* chalcopyrite MgGeAs2(110)/tetragonal AgAlSe2(110): r²SCAN+rVV10 work of separation 1.30 J/m^2, shortest film–substrate distance 2.41 Å, interface dipole barrier -0.229 eV
* Pnma PdGe(011) on P63/mmc InSe(0001): r²SCAN+rVV10 (remark: this method failed a lab check: work of separation) work of separation 0.362 J/m^2
* cubic SrMg(111)/fcc Au(111): r²SCAN+rVV10 work of separation 2.44 J/m^2, shortest film–substrate distance 2.64 Å, contact potential difference -2.15 eV
* rhombohedral Ti5Al2C3(0001)/trigonal Ta2C(0001): r²SCAN+rVV10 work of separation 5.28 J/m^2, shortest film–substrate distance 2.98 Å, contact potential difference -0.284 eV
* monoclinic Sr2B2O5(001)/sulvanite-type Cu3VSe4(110): r²SCAN+rVV10 work of separation 0.871 J/m^2, shortest film–substrate distance 1.90 Å, interface dipole barrier -0.893 eV
* trigonal TiS2(0001)/hexagonal MoTe2(0001): r²SCAN+rVV10 work of separation 0.384 J/m^2, shortest film–substrate distance 3.67 Å, interface dipole barrier 1.03 eV
* monoclinic La2Si2O7(011)/cubic LiBr(110), coincidence cell 2: r²SCAN+rVV10 work of separation 1.02 J/m^2, shortest film–substrate distance 1.91 Å, interface dipole barrier -3.34 eV
* tetragonal HgCdTe2(001) [zincblende (100)]/anti-Ruddlesden-Popper Ca4P2O(001): r²SCAN+rVV10 work of separation 0.796 J/m^2, shortest film–substrate distance 2.54 Å, interface dipole barrier 1.52 eV
* CuZn(110)/Al-ended 211 MAX-structured V2AlC(0001) stack: r²SCAN+rVV10 work of separation 2.80 J/m^2, adhesion energy Wad (capped at twice the metal's surface energy) 2.80 J/m^2, angle of contact 42.7 deg, equilibrium interfacial distance d0 2.17 Å
* P21/m TaSe3(10-1) on C2/m As2Te3(100): r²SCAN+rVV10 (remark: this method failed a lab check: work of separation) work of separation 0.206 J/m^2
* orthorhombic PdSi(011)/cubic GaP(100): r²SCAN+rVV10 (remark: this method failed a lab check: work of separation) work of separation 1.75 J/m^2
* orthorhombic Sr2Nb2O7(010)/cubic Si(110), coincidence cell 2: r²SCAN+rVV10 work of separation 1.32 J/m^2, shortest film–substrate distance 1.72 Å, interface dipole barrier -1.10 eV